Calculated properties

Q: What does SCC-DFTB (tight binding) give for the (110) surface plane of Ag4Si (P-421c) (7.7 Å thick film) (remark: doubtful)?
A: The electronic density of states near the Fermi level (within about 0.2 eV) is 0.309 states/eV per atom.

Q: What does HSE06 give for a (001) film of TaMoB (about 8 Å thick (on the ordered crystal's own axes), with Ni for the outermost Mo)?
A: The electronic density of states near the Fermi level (within about 0.2 eV) is 0.560 states/eV per atom.

Q: What does r2SCAN give for a (100) film of Ti3PdAl2 (thickness ≈ 10 Å, indexed as {110} in the underlying tetragonal cell)?
A: The electronic density of states near the Fermi level (within about 0.2 eV) is 1.194 states/eV per atom.

Task: estimate the PBEsol result for the (100) surface plane of La5Ir2Zn5 (C2/m) (11.5 Å thick film).
Answer: electronic density of states near the Fermi level (within about 0.2 eV) 0.866 states/eV per atom

Task: estimate the HSE06 result for the (11-20) surface plane of Sc2PBi (R3m) (5.6 Å thick film) (remark: doubtful: the run may have ended in a false, metastable or unconverged electronic or spin state).
Answer: electronic density of states near the Fermi level (within about 0.2 eV) 0.373 states/eV per atom

Task: estimate the HSE12s result for the (100) surface plane of MnFe2Pt (I4/mmm) (3.6 Å thick film) (remark: not the ground state).
Answer: electronic density of states near the Fermi level (within about 0.2 eV) 0.364 states/eV per atom, spin polarization near the Fermi level -8.08 % and largest atomic spin magnetic moment 4.441 μ_B

Q: What does HSE06 give for the (001) surface plane of Fe2Pt2Ni5 (C2/m) (12.5 Å thick film)?
A: The electronic density of states near the Fermi level (within about 0.2 eV) is 0.363 states/eV per atom, the spin polarization near the Fermi level is -33.97 % and the largest atomic spin magnetic moment is 3.535 μ_B.

Q: What does N12 give for the (11-20) surface plane of Zr2WVC4 (R3m) (4.7 Å thick film)?
A: The electronic density of states near the Fermi level (within about 0.2 eV) is 0.477 states/eV per atom.

Q: What does LDA give for TiAg2Al (P4/mmm)?
A: The electronic density of states near the Fermi level (within about 0.2 eV) is 0.755 states/eV per atom, the mean Fermi velocity ⟨vF⟩ is 4.526 10⁵ m/s, the spin polarization near the Fermi level is -3.71 % and the largest atomic spin magnetic moment is 0.656 μ_B.

Q: What does r2SCAN give for the (101) surface plane of Nb4VIr5 (P4/mmm) (11.2 Å thick film)?
A: The electronic density of states near the Fermi level (within about 0.2 eV) is 0.768 states/eV per atom.

Q: What does r2SCAN+D4+SOC give for the (10-10) surface of AuBi2Sb (R-3m) (7.4 Å film)?
A: The electronic density of states near the Fermi level (within about 0.2 eV) is 0.308 states/eV per atom.

Task: estimate the r2SCAN+SOC result for the (100) surface plane of PdCu3 (I4/mmm) (5.5 Å thick film).
Answer: electronic density of states near the Fermi level (within about 0.2 eV) 0.274 states/eV per atom

Task: estimate the WC result for a (10-11) film of Ta7Cr6 (thickness t ≈ 8 Å).
Answer: electronic density of states near the Fermi level (within about 0.2 eV) 1.164 states/eV per atom

Q: What does r2SCAN give for Hf4CN3 (P4/mmm)?
A: The electronic density of states near the Fermi level (within about 0.2 eV) is 0.260 states/eV per atom.

Task: estimate the r2SCAN result for the (10-10) surface plane of Hf3Ir3GaGe2 (P-62m) (16.9 Å thick film).
Answer: electronic density of states near the Fermi level (within about 0.2 eV) 0.435 states/eV per atom

Q: What does PBEsol give for the (100) surface plane of MgAuZn2 (I4/mmm) (4.0 Å thick film) (remark: doubtful)?
A: The electronic density of states near the Fermi level (within about 0.2 eV) is 0.352 states/eV per atom.

Task: estimate the PBEsol result for the (100) surface plane of BaAu4As2 (C2/m) (4.0 Å thick film).
Answer: electronic density of states near the Fermi level (within about 0.2 eV) 0.584 states/eV per atom

Q: What does r2SCAN give for TiCrMnAl (F-43m) (remark: doubtful)?
A: The electronic density of states near the Fermi level (within about 0.2 eV) is 0.670 states/eV per atom, the mean Fermi velocity ⟨vF⟩ is 2.723 10⁵ m/s, the spin polarization near the Fermi level is -87.27 % and the largest atomic spin magnetic moment is 2.580 μ_B.

Q: What does PBEsol give for the (100) surface of NbNiSi2 (P4/nmm) (8.9 Å film)?
A: The electronic density of states near the Fermi level (within about 0.2 eV) is 0.849 states/eV per atom and the largest atomic spin magnetic moment is 0.000 μ_B.

Task: estimate the PBEsol result for the (100) surface plane of EuFeO3 (Pnma) (8.0 Å thick film) (remark: not the ground state).
Answer: electronic density of states near the Fermi level (within about 0.2 eV) 1.566 states/eV per atom, spin polarization near the Fermi level 66.44 % and largest atomic spin magnetic moment 6.337 μ_B

Q: What does LDA give for the (110) surface plane of Ba3O (Cmme) (12.0 Å thick film)?
A: The electronic density of states near the Fermi level (within about 0.2 eV) is 1.201 states/eV per atom.

Task: estimate the PBEsol result for a (010) film of Ba3Au4 (thickness ≈ 12 Å, Ag substituted for the outermost Au).
Answer: electronic density of states near the Fermi level (within about 0.2 eV) 0.593 states/eV per atom

Task: estimate the v2-sregTM result for the (0001) surface plane of BiAs3 (R-3m) (11.0 Å thick film).
Answer: electronic density of states near the Fermi level (within about 0.2 eV) 0.165 states/eV per atom

Q: What does PBEsol give for the (11-20) surface of HfZrCS (R3m) (5.0 Å film)?
A: The electronic density of states near the Fermi level (within about 0.2 eV) is 0.606 states/eV per atom.

Q: What does vdW-DF2 give for the (0001) surface plane of Au4Zn (R-3m) (11.4 Å thick film)?
A: The electronic density of states near the Fermi level (within about 0.2 eV) is 0.280 states/eV per atom.

Task: estimate the r2SCAN result for a (110) film of Y4RuCu3 (thickness ≈ 7 Å, Zn substituted for the outermost Cu) (remark: doubtful).
Answer: electronic density of states near the Fermi level (within about 0.2 eV) 0.906 states/eV per atom

Q: What does PBEsol give for WIr3Co2 (C2/m)?
A: The electronic density of states near the Fermi level (within about 0.2 eV) is 1.136 states/eV per atom, the spin polarization near the Fermi level is -21.56 %, the isotropic shear modulus μ (Hill approximation) is 174.0 GPa, the Hill Young's modulus EH is 440.3 GPa, the largest atomic spin magnetic moment is 1.088 μ_B and the isotropic Poisson ratio (VRH) is 0.266.

Task: estimate the LDA result for SrCa2Zn2 (I4/mmm).
Answer: electronic density of states near the Fermi level (within about 0.2 eV) 1.002 states/eV per atom

Task: estimate the GAM result for LaCu2InGe (P4/nmm).
Answer: electronic density of states near the Fermi level (within about 0.2 eV) 0.462 states/eV per atom

Q: What does HSE06 give for the (10-10) surface plane of Cu4Al (P-3m1) (9.1 Å thick film)?
A: The electronic density of states near the Fermi level (within about 0.2 eV) is 0.255 states/eV per atom.

Task: estimate the r2SCAN-L result for RhPdAgIn (F-43m).
Answer: electronic density of states near the Fermi level (within about 0.2 eV) 0.213 states/eV per atom and mean Fermi velocity ⟨vF⟩ 8.458 10⁵ m/s

Task: estimate the HSE12s result for the (10-10) surface of ScHf2Rh4Zn (R-3m) (5.2 Å film) (remark: doubtful).
Answer: electronic density of states near the Fermi level (within about 0.2 eV) 0.473 states/eV per atom